| Crystal | Symmetry | Theory | Result |
|---|---|---|---|
| Sr6Cr2RuO12 | P-1 | r2SCAN+U | C11 245 GPa; C12 79.9 GPa; C13 82.0 GPa; C22 242 GPa; C23 86.8 GPa; C33 239 GPa |
| SrAg2SiSeS3 | P1 | r²SCAN | C44 17.0 GPa; C55 14.3 GPa; C66 22.6 GPa; C14 -0.1 GPa; C15 -1.6 GPa; C16 8.1 GPa |
| Ca9Y3Co4O24 | P1, no. 1 | r2SCAN+U | C11 199 GPa; C12 79.2 GPa; C13 75.8 GPa; C22 195 GPa; C23 82.0 GPa; C33 183 GPa |
| SrLaAgGe | F-43m, no. 216 | r²SCAN | C11 87.7 GPa; C12 31.8 GPa; C44 25.1 GPa |
| BaFeO4 | Pnma, no. 62 | r2SCAN+U | C44 0.3 GPa; C55 27.5 GPa; C66 18.0 GPa |
| PdBiAs2 | C2/m, no. 12 | r²SCAN | C44 43.0 GPa; C55 39.0 GPa; C66 32.1 GPa; C15 40.7 GPa; C25 -15.5 GPa; C35 6.8 GPa |
| PrCo4B | P6/mmm, no. 191 | r²SCAN | C11 238 GPa; C12 114 GPa; C13 97.1 GPa; C33 282 GPa; C44 70.5 GPa |
| Pt5SiSb | P4/mmm, no. 123 | r²SCAN | C11 284 GPa; C12 220 GPa; C13 159 GPa; C33 266 GPa; C44 2.6 GPa; C66 120 GPa |
| La4PtAl12 | Im-3m | r²SCAN | C11 155 GPa; C12 40.4 GPa; C44 66.0 GPa |
| Ba3Pd2Au4 | C2/m, no. 12 | r²SCAN | C11 75.4 GPa; C12 50.0 GPa; C13 34.8 GPa; C22 96.9 GPa; C23 51.1 GPa; C33 77.6 GPa |
| Ti4Mo3Zn | Pmmm, no. 47 | r²SCAN | C44 55.6 GPa; C55 23.4 GPa; C66 52.9 GPa |
| Y4GeS3 | I4/mmm, no. 139 | r²SCAN | C11 217 GPa; C12 26.2 GPa; C13 26.0 GPa; C33 209 GPa; C44 42.2 GPa; C66 44.0 GPa |
| CaPt4Bi12 | Im-3, no. 204 | r2SCAN+rVV10 | C11 118 GPa; C12 55.7 GPa; C44 12.3 GPa |
| Sr3GaP3 | Cmce | r2SCAN+rVV10 | C11 96.2 GPa; C12 32.9 GPa; C13 25.1 GPa; C22 90.7 GPa; C23 34.5 GPa; C33 107 GPa |
| YSc4Ru5 | P4/mmm, no. 123 | r²SCAN | C11 251 GPa; C12 88.9 GPa; C13 90.0 GPa; C33 254 GPa; C44 41.1 GPa; C66 40.2 GPa |
| CdBiSb | C2, no. 5 | r2SCAN+rVV10 | C46 2.7 GPa |